Calculated properties

Q: What does ωB97M-V//r2SCAN+rVV10 give for the reaction Zr* + 4 F* + CH3COOH(g) → ZrF3(CH3COO)(g) + HF(g) at the added Zr atom (originally bonded to 6 F) on β-ZrF₄(100) slab with one ZrF₄ unit added (1.54 nm^2 surface supercell) (remark: r2SCAN+rVV10 missed its lab check on which materials etch)?
A: The ΔE_rxn per atom removed (overall reaction) is 2.14 eV.

Q: What does LAK on r2SCAN geometries give for a Ga atom (bonded to 4 O at 1.82 to 1.89 Å) (the lower in coupling of 2 such) in amorphous Ga-Zn oxide (Ga:Zn = 1:5) (defect-free, quenched sample 5) (remark: such values missed their lab check; a learned potential made the glass)?
A: The nuclear quadrupole coupling constant C_Q of ⁷¹Ga is -13.7 MHz.

Task: estimate the ωB97M-V/SMD//B3LYP-D4 result for the second transition state in the aqueous cleavage of the Si-N bond of Si(CH3)2(NH2)-NHSiH3 (a cluster model of SiCN) by OH⁻ with N(CH3)4⁺ (3 further explicit waters, etchant at 1 mol/L, its parts already together, associative path; at this point: Si-N breaks and H transfer).
Answer: Wiberg bond index of the Si–N bond to the leaving group 0.37, net atomic charge of the silicon centre from intrinsic atomic orbitals 1.59 e and leaving N atom charge (IAO) -1.07 e

Q: What does RPBE//r2SCAN+rVV10 give for the reaction Hf(dmae)* + 3 F* → Hf vacancy + HfF3(dmae)(g) (dmae = 2-dimethylaminoethoxide) at a top Hf atom (originally bonded to 6 F; already out on the surface, 6.3 Å from its lattice site) on fluorinated (-111) surface of monoclinic HfO₂ with 18.3 F atoms per nm² (on a reconstructed surface, cell area 1.31 nm²) (remark: not checked against measurements; the surface has many rebuilt forms, and lower ones may exist; the surface is metastable, as it has a lower form)?
A: The E_des(etch product) is -0.30 eV.

Q: What does optB86b-vdW on r2SCAN geometries give for Nb diffusion via vacancies in ruthenium monoaluminide (Pm-3m) (Nb substituting for Ru together with an Ru vacancy as the initial state, whose lowest-energy solute-vacancy complex places Nb on an Al site) (remark: not checked against measurements; an upper bound; activation energies built on it missed their lab check)?
A: The 3D migration barrier is 2.68 eV and the peak energy of the highest impurity–vacancy exchange step, measured from the most strongly bound impurity–vacancy pair is 1.82 eV.

Q: What does harmonic transition-state theory on r2SCAN+rVV10//rev-vdW-DF2 give for HI(ads) → H(ads) + I(ads) over Mo(110) at 12.5 nm⁻² CO precoverage (cell cross-section 1.12 nm^2) (remark: the same calculation in rev-vdW-DF2 missed its lab check on clean surfaces' barriers; the saddle is mainly another motion than the bond's breaking)?
A: The 200 °C forward rate constant, log10(k/s⁻¹) is 7.3, the 300 °C forward rate constant, log10(k/s⁻¹) is 8.0, the 400 °C forward rate constant, log10(k/s⁻¹) is 8.5, the lg(k_rev/s⁻¹) at 300 °C, site-normalised, unit coverages is -6.4 and the log10 of the reactive sticking coefficient at 300 °C, neglecting site blocking by the layer is -4.7.

Task: estimate the B3LYP-D4/C-PCM result for the silicon nitride wet-etch step in which water, aided by H₃PO₄, cleaves the Si–N bond of SiF₂-NH in the ring cluster model SiF₂NH(SiH₂NH)₂ in aqueous solution (microsolvated by 3 extra waters, 1 mol/L etchant, associative route) (remark: this method missed its lab check; ωB97M-V's Si-N barriers are far below those from measured etch rates).
Answer: increase in Gibbs energy at 25 °C across the pair of points setting the barrier in ωB97M-V 60.0 kJ/mol

Q: What does harmonic transition-state theory on r2SCAN+rVV10//rev-vdW-DF2 give for the reaction Al(Me-amd)* → Al* + Me-amd* on Al-terminated Ni2Al3(10-11) (Me-amd: N,N'-dimethylacetamidinate) (remark: the same calculation in rev-vdW-DF2 missed its lab check on barriers)?
A: The 200 °C forward rate constant, log10(k/s⁻¹) is 4.8, the 300 °C forward rate constant, log10(k/s⁻¹) is 6.3, the 400 °C forward rate constant, log10(k/s⁻¹) is 7.4 and the lg(k_rev/s⁻¹) at 300 °C, site-normalised, unit coverages is 0.8.

Q: What does HISS + one-dimensional multiphonon theory with HSE06 coupling give for the vacancy–La complex (V_O–La_Al) in α-aluminum(III) oxide (net magnetization 0 μB (q = 0), 1 μB (q = -1)) (remark: such values missed their lab check badly, and real capture can be far faster)?
A: The direct nonradiative multiphonon electron capture cross section at T = 300 K, initial charge state 0 is 5.8e-17 cm².

Task: estimate the DD-PBE0 on HSE06 geometries result for the Ti–C complex (Ti_Hf–C_O) in ferroelectric orthorhombic hafnium(IV) oxide (charge +1, spin 1/2, on the O site with 3 Hf at a mean 2.10 Å, about C1 symmetry, nucleus: O with 3 Hf at 2.12 to 2.22 Å and 1 Ti at 2.19 Å, 2.91 Å from the atom with the most spin) (remark: this charge is never the stable one; the electron may be partly the host's own).
Answer: isotropic ¹⁷O HFCC -7.34 MHz, ¹⁷O anisotropic hfi parameter (A∥ − a)/2 -2.20 MHz, quadrupolar coupling constant χ of oxygen-17 -1.60 MHz and net unpaired spin inside the atomic Voronoi polyhedron 0.017 electrons

Q: What does r2SCAN+rVV10 give for polar orthorhombic (Pca21) ZrO2 with Y on 6.25% of the cation sites and Cl on 3.12% of the anion sites (stress-free, one quasi-random Zr30Y2O62Cl2 cell, uniform polarization reversal through the tetragonal structure)?
A: The mean anion displacement relative to the cations is 0.600 angstrom and the Z* of an anion averaged over its travel is -1.86 e.

Task: estimate the r2SCAN result for the O_i–P_Ru defect pair in elemental ruthenium (P6₃/mmc) (96-site cell, 1.67 Å separation, no common host neighbours, O with 3 Ru neighbours).
Answer: change in relaxation volume upon pair formation -2.2 Å3, max. displacement of a matrix atom 0.15 angstrom, O Bader charge -1.25 e, d_min(O-Ru) 1.99 angstrom, P Bader charge 0.55 e and d_min(P-Ru) 2.25 angstrom

Task: estimate the r2SCAN+rVV10 result for Sb-doped 2H-MoS₂ (P63/mmc) with 2.08% of S sites substituted (7.7×10²⁰ cm⁻³) (bulk layered crystal, periodic neutral dopants, undoped r2SCAN+rVV10 lattice, site symmetry 3m) (remark: not checked against measurements).
Answer: mean Sb nearest-neighbour bond length 2.727 angstrom, Sb off-center displacement 0.40 angstrom and avg. NN bond length of the replaced host atom (undoped) 2.405 angstrom

Task: estimate the result of a mean-field microkinetic model on optB88-vdW//rev-vdW-DF2 (worse than guessing on published processes) for thermal ALD of Co on Co(0001) from CoCp2 and H₂O₂ (doses: 10 Pa for 2 s then 100 Pa for 10 s, with 5 s purges) (remark: this model missed its lab check; the model has no sink for the precursor's carbon, so any that stays limits growth; self-limited growth, with solid Co3O4 favoured).
Answer: net Co atom uptake per ALD cycle at 300 °C 1.8 atoms/nm²

Task: estimate the r2SCAN on HSE06 geometries result for the Nb–Ge complex (Nb_Zr–Ge_Zr) in m-zirconium(IV) oxide (charge -2, spin 1/2, about C1 symmetry, nucleus: O with 1 Ge at 2.02 Å, 1 Zr at 2.05 Å and 1 Nb at 2.06 Å, 2.06 Å from the atom with the most spin) (remark: in a test radical the isotropic part was over 25% off the all-electron value).
Answer: isotropic ¹⁷O HFCC 0.52 MHz and ¹⁷O anisotropic hfi parameter (A∥ − a)/2 -3.34 MHz

Task: estimate the HSE06 (partly with r2SCAN force constants) + T-matrix result for Er on In's site in ZnInGaO4 (R3m) (ordered model, neutral) (remark: not checked against measurements; the real, disordered material conducts heat much less well).
Answer: first (lowest) phonon-scattering resonance frequency, from phase shifts, whether sharp or broad 1.9 THz

Q: What does ωB97M-V//ωB97X-D3(BJ) give for Ta(NH₂)₃I₂ + NH₃ → Ta(NH₂)₄I + HI (gas-phase protonolysis) (remark: this method missed its lab check on activation energies; the saddle lies below the separated products)?
A: The ΔH‡ (298 K, singlet path, vs. separated reactants) is 28.6 kJ/mol.

Q: What does PBEsol on HSE06 geometries give for the Mg–Mg complex (Mg_Al–Mg_Al) in wurtzite aluminium nitride (charge 0, spin 1, about Cs symmetry, nucleus: Mg with 4 N at 1.97 to 2.29 Å, part of the defect, 2.02 Å from the atom with the most spin)?
A: The CQ(²⁵Mg) is 17.0 MHz and the net unpaired spin inside the atomic Voronoi polyhedron is 0.029 electrons.

Q: What does r2SCAN give for a freestanding 0.72 nm (10-10) film of rhenium (P6₃/mmc) (6 atomic layers, both surfaces Re-terminated and cleaved 0.80 Å above the next layer, T = 300 K, transport along [1-210]) (remark: not checked against measurements)?
A: The conductance per unit width in the ballistic limit (Fermi energy shifted by -0.2 eV) is 14.0 G₀/nm, the conductance per unit width in the ballistic limit (Fermi energy shifted by -0.1 eV) is 13.1 G₀/nm, the conductance per unit width in the ballistic limit (Fermi energy shifted by +0.1 eV) is 11.8 G₀/nm and the conductance per unit width in the ballistic limit (Fermi energy shifted by +0.2 eV) is 11.8 G₀/nm.

Q: What does r2SCAN+rVV10 give for the etch step H(g) → H (on the site's own Si), with the surface's Si-Si parted (the first reaction of H• near the Si-Si back bond of (*Si)(*SiF)SiF2; once the site has reacted with 1 F2) on (110) surface of silicon with every outermost atom terminated by a single fluorine atom (supercell cross-section 1.25 nm²)?
A: The ΔE_ZPE for forming the product from the separated reactants is 0.22 eV.

Q: What does ωB97M-V/SMD//B3LYP-D4 give for the third transition state in the aqueous cleavage of the Si-Si bond of Si(OH)3-Si(OH)3 (a cluster model of silicon) by F⁻ (3 further explicit waters, etchant at 1 mol/L, associative path; at this point: H transfer)?
A: The net atomic charge of the silicon centre from intrinsic atomic orbitals is 1.96 e and the leaving Si atom charge (IAO) is 1.10 e.

Q: What does r2SCAN give for Pb-substituted In₂O₃ (Ia-3, 6.25% of the In sublattice, dopant concentration 1.9×10²¹ cm⁻³) (ordered neutral dopants, site coordinated by 6 O, undoped-host r2SCAN lattice, point symmetry 2) (remark: not checked against measurements; another form is close in energy, and other methods may prefer it)?
A: The doping-induced linear strain coefficient β (ε = βN) is 2.68 Å3 and the calculated bandgap shift caused solely by the dopants' lattice strain is -0.087 eV.

Task: estimate the TASK on r2SCAN geometries result for heavily doped AlSb (F-43m) with 1.56% substitution of Sb by Ge ([Ge] = 2.7×10²⁰ cm⁻³) (periodic dopant array, charge state q = 0, cell fixed to the undoped r2SCAN+rVV10 lattice, no SOC) (remark: the same calculation in HSE06 missed its lab check).
Answer: calculated dopant-induced band-gap change ΔEg between host-derived band edges -0.028 eV

Q: What does rev-vdW-DF2 give for the band of the Hf-Si stretch of Si bonded to three Ge and Hf (mixed with the motion of the slab's own bonds; one mode per cell) at the reacting site after the step Si-H* + HfCl4 → Si-HfCl3* + HCl on Si0.5Ge0.5(100)-(2×1), with one H on each dimer atom (1.2 nm² cell) (remark: one random arrangement of the alloy; the product may have lower forms; less sure, as it couples to atoms that were held)?
A: The ω_harm is 375 cm^-1.

Task: estimate the LDA + Kubo-Greenwood on PBEsol geometries result for random vacancies on the Ti sublattice of pentatitanium trisilicide (P6₃/mcm) (6.2 per 100 lattice sites, i.e. 10% of the Ti sublattice, ferromagnetic initialization, static lattice, directionally averaged, two-current model) (remark: spin mixing could raise it; the host has few or slow carriers, so it may be off severalfold; relaxed without spin).
Answer: ρ0 245 μΩ cm and residual resistivity per unit defect concentration 39 μΩ cm per % of sites

Task: estimate the B3LYP-D4/C-PCM with no outer waters result for the aqueous [Hf(C₂H₄NO₂)(OH)₂(H₂O)₃]⁺ ion (pentagonal bipyramidal, singlet, ligand bound by 1 amine N and 1 carboxyl O; ligand, in any protonation state: glycinate).
Answer: Hf–O coordination distance for the bound carboxyl group 2.145 angstrom, distance from the Hf center to the coordinated amine nitrogen 2.353 angstrom, bond length R(Hf–OH) 1.999 angstrom, shortest bond distance between hafnium and an aqua ligand 2.263 angstrom and longest Hf–OH2 bond length 2.331 angstrom

Q: What does r2SCAN+rVV10 give for a shorted capacitor of tetragonal (P4mm) PbZr0.5Ti0.5O3 (001) between Co-ended CoAl(001) electrodes (16 cation planes thick, ending in (Zr,Ti)O2 below and PbO above, ordered alloy, CsCl-type CoAl strained to fit the film, abrupt single-domain model, polarized away from the top interface, planes counted from the interface that the polarization points away from) (remark: not checked against measurements)?
A: The LDOS at EF (cation plane 13) is 0.00024 per eV per cation, the LDOS at EF (cation plane 14) is 0.0026 per eV per cation, the LDOS at EF (cation plane 15) is 0.0052 per eV per cation and the LDOS at EF (cation plane 16) is 0.086 per eV per cation.

Q: What does r2SCAN give for an O atom (neighbours Ga at 1.83 Å (which has 4 O), Zn at 1.95 Å (4 O), Zn at 1.96 Å (4 O); 3.17 Å from the defect) at an O vacancy holding one H (charge -1; as H on metal; the missing O was bonded to 2 Ga and 1 Zn; nearest metals Ga at 1.8 Å, Ga at 1.8 Å, Zn at 2.4 Å, Zn at 3.0 Å and Zn at 3.3 Å) in amorphous Ga-Zn oxide (Ga:Zn = 1:1) (remark: not checked against measurements; a learned potential made the glass; metals trap two of the electrons; without the cell's charged background, about 0.2 eV higher per unit of positive charge; with the core hole its sign may differ)?
A: The initial-state O 1s binding energy relative to the average for oxygen in the defect-free film is -0.55 eV and the initial-state chemical shift of the O 1s XPS binding energy from the same atom's defect-free value is -0.70 eV.

Task: estimate the PBEsol result for polar orthorhombic HfO₂ (space group Pca2_1) with 3.12% of the cations replaced by Sr and 6.25% by Ta (no applied stress, one SQS realization with cell contents Hf₂₉Ta₂SrO₆₄) (remark: not checked against measurements).
Answer: average high-frequency dielectric constant ε∞ 5.18

Q: What does TASK give for near-interface C_O in an a-Al₂O₃/a-InGaZnO₄ stack (1.2 Å from interface 1 on the amorphous InGaZnO₄ side) (remark: one site in one model; shallow levels aren't counted; includes a wider rearrangement of the stack; its depth differs with its charge)?
A: The stable charge state at the a-InGaZnO₄ VBM is 6 e.

Task: estimate the r2SCAN result for H_i near the a-Y₂O₃/a-SiO₂ interface (within amorphous Y₂O₃, 3.8 Å off interface 1, attached to 1 O in charge state q = +2, to 3 Y in charge state q = -1) (remark: one site in one model; includes a wider rearrangement of the stack; the H stays a proton, with its electrons on the stack's own atoms; not converged with the cell's size; a charge may be bound only by the small cell; its depth differs with its charge; the same calculation in HSE06 missed its lab check).
Answer: effective U for charge state +1 3.31 eV

Q: What does PBE0-D3(BJ)//ωB97X-D3(BJ) give for the gas-phase ion-pair formation e⁻ + Cu(nacnac)(C2H4) → Cu(C2H4)⁻ (as loosely held pieces) + nacnac⁺ (rearranged) + e⁻ (nacnac: N,N'-dimethyl-2,4-pentanediiminato) (remark: not checked against measurements)?
A: The thermodynamic energy threshold E_thr at 0 K is 7.94 eV.